DFT results

compound & symmetry & theory & result \\
\hline
TlTaWO$_{6}$ & #46 & r2SCAN with spin–orbit coupling & valence spin splitting 15 meV; conduction spin splitting 53 meV \\
SrInI$_{3}$ & #63 & r2SCAN with spin–orbit coupling & valence spin splitting 0.00 meV; valence spin splitting coefficient α 0.00 eV Å; conduction spin splitting 0.00 meV; conduction spin splitting coefficient α 0.00 eV Å \\
MgTe & #166 & r2SCAN with spin–orbit coupling & valence spin splitting 0.00 meV; valence spin splitting coefficient α 0.00 eV Å; conduction spin splitting 0.00 meV; conduction spin splitting coefficient α 0.00 eV Å \\
Na$_{2}$ZrSb$_{2}$Se$_{6}$ & #12 & r2SCAN with spin–orbit coupling & valence spin splitting 0.00 meV; valence spin splitting coefficient α 0.00 eV Å; conduction spin splitting 0.00 meV; conduction spin splitting coefficient α 0.00 eV Å \\
Pb$_{4}$Bi$_{2}$S$_{7}$ & #166 & r2SCAN with spin–orbit coupling & valence spin splitting 0.00 meV; valence spin splitting coefficient α 0.00 eV Å; conduction spin splitting 0.00 meV; conduction spin splitting coefficient α 0.00 eV Å \\
Li$_{3}$Rh$_{2}$IrO$_{6}$ & #12 & r2SCAN with spin–orbit coupling & valence spin splitting 0.00 meV; valence spin splitting coefficient α 0.00 eV Å; conduction spin splitting 0.00 meV; conduction spin splitting coefficient α 0.00 eV Å \\
InNb(PO$_{4}$)$_{2}$(SO$_{4}$) & #9 & r2SCAN with spin–orbit coupling & valence spin splitting 1 meV; conduction spin splitting 0.00 meV \\
BaTi(AsO$_{4}$)$_{2}$ & #147 & r2SCAN with spin–orbit coupling & valence spin splitting 0.00 meV; valence spin splitting coefficient α 0.00 eV Å; conduction spin splitting 0.00 meV; conduction spin splitting coefficient α 0.00 eV Å \\
B$_{2}$CS & #122 & r2SCAN with spin–orbit coupling & valence spin splitting 0.00 meV; conduction spin splitting 0.00 meV \\
La$_{2}$YInO$_{6}$ & #14 & r2SCAN with spin–orbit coupling & valence spin splitting 0.00 meV; valence spin splitting coefficient α 0.00 eV Å; conduction spin splitting 0.00 meV; conduction spin splitting coefficient α 0.00 eV Å \\
CuAuGa$_{2}$Se$_{4}$ & #82 & r2SCAN with spin–orbit coupling & valence spin splitting 2 meV; valence spin splitting coefficient α 0.19 eV Å; conduction spin splitting 5 meV; conduction spin splitting coefficient α 0.71 eV Å \\
CsRbSnCl6 & P312 & r2SCAN with spin–orbit coupling & valence spin splitting 25 meV; conduction spin splitting 0.00 meV \\
Cs$_{4}$Ag$_{2}$SbP & #38 & r2SCAN with spin–orbit coupling & valence spin splitting 0.00 meV; valence spin splitting coefficient α 0.08 eV Å; conduction spin splitting 0.00 meV; conduction spin splitting coefficient α 0.07 eV Å \\
Na$_{2}$LiBr$_{3}$ & #12 & r2SCAN with spin–orbit coupling & valence spin splitting 0.00 meV; valence spin splitting coefficient α 0.00 eV Å; conduction spin splitting 0.00 meV; conduction spin splitting coefficient α 0.00 eV Å \\
Cs$_{2}$GeCl$_{4}$ & #139 & r2SCAN with spin–orbit coupling & valence spin splitting 0.00 meV; valence spin splitting coefficient α 0.00 eV Å; conduction spin splitting 0.00 meV; conduction spin splitting coefficient α 0.00 eV Å \\
La2CuGaS5 & Cmc21 & r2SCAN with spin–orbit coupling & valence spin splitting 0.00 meV; valence spin splitting coefficient α 0.12 eV Å; conduction spin splitting 0.00 meV \\
tetragonal K2ThBr2Cl4 & I4/mmm & r2SCAN with spin–orbit coupling & valence spin splitting 0.00 meV; valence spin splitting coefficient α 0.00 eV Å; conduction spin splitting 0.00 meV; conduction spin splitting coefficient α 0.00 eV Å \\
Rb$_{2}$CaCd$_{2}$O$_{4}$ & #12 & r2SCAN with spin–orbit coupling & valence spin splitting 0.00 meV; valence spin splitting coefficient α 0.00 eV Å; conduction spin splitting 0.00 meV; conduction spin splitting coefficient α 0.00 eV Å \\
NaAlSiO4 & Pca21 & r2SCAN with spin–orbit coupling & valence spin splitting 0.00 meV; conduction spin splitting 0.00 meV \\
K4ZnAs2 & R-3m & r2SCAN with spin–orbit coupling & valence spin splitting 0.00 meV; valence spin splitting coefficient α 0.00 eV Å; conduction spin splitting 0.00 meV; conduction spin splitting coefficient α 0.00 eV Å \\
CsZnAlF$_{6}$ & #74 & r2SCAN with spin–orbit coupling & valence spin splitting 0.00 meV; valence spin splitting coefficient α 0.00 eV Å; conduction spin splitting 0.00 meV; conduction spin splitting coefficient α 0.00 eV Å \\
LiBeAsO$_{4}$ & #82 & r2SCAN with spin–orbit coupling & valence spin splitting 0.00 meV; conduction spin splitting 0.00 meV \\
BaTaF7 & P21/m & r2SCAN with spin–orbit coupling & valence spin splitting 0.00 meV; valence spin splitting coefficient α 0.00 eV Å; conduction spin splitting 0.00 meV; conduction spin splitting coefficient α 0.00 eV Å \\
LiAgPb2Br6 & R3 & r2SCAN with spin–orbit coupling & valence spin splitting 19 meV; conduction spin splitting 250 meV; conduction spin splitting coefficient α 0.94 eV Å \\
Fr$_{2}$LiAsO$_{4}$ & #36 & r2SCAN with spin–orbit coupling & valence spin splitting 5 meV; valence spin splitting coefficient α 0.11 eV Å; conduction spin splitting 0.00 meV \\
KTaBr$_{6}$ & #216 & r2SCAN with spin–orbit coupling & valence spin splitting 0.00 meV; conduction spin splitting 0.00 meV \\
HfSe$_{4}$Br$_{2}$Cl$_{4}$ & #2 & r2SCAN with spin–orbit coupling & valence spin splitting 0.00 meV; valence spin splitting coefficient α 0.00 eV Å; conduction spin splitting 0.00 meV; conduction spin splitting coefficient α 0.00 eV Å \\
LiUNbO6 & P21/c & r2SCAN with spin–orbit coupling & valence spin splitting 0.00 meV; valence spin splitting coefficient α 0.00 eV Å; conduction spin splitting 0.00 meV; conduction spin splitting coefficient α 0.00 eV Å \\
KAgB$_{2}$Br$_{8}$ & #148 & r2SCAN with spin–orbit coupling & valence spin splitting 0.00 meV; valence spin splitting coefficient α 0.00 eV Å; conduction spin splitting 0.00 meV; conduction spin splitting coefficient α 0.00 eV Å \\
Ba$_{2}$Zr$_{6}$BCl$_{17}$ & #87 & r2SCAN with spin–orbit coupling & valence spin splitting 0.00 meV; valence spin splitting coefficient α 0.00 eV Å; conduction spin splitting 0.00 meV; conduction spin splitting coefficient α 0.00 eV Å \\
Bi$_{2}$InO$_{4}$F & #12 & r2SCAN with spin–orbit coupling & valence spin splitting 0.00 meV; valence spin splitting coefficient α 0.00 eV Å; conduction spin splitting 0.00 meV; conduction spin splitting coefficient α 0.00 eV Å \\
TlAgGa$_{2}$Cl$_{8}$ & #148 & r2SCAN with spin–orbit coupling & valence spin splitting 0.00 meV; valence spin splitting coefficient α 0.00 eV Å; conduction spin splitting 0.00 meV; conduction spin splitting coefficient α 0.00 eV Å \\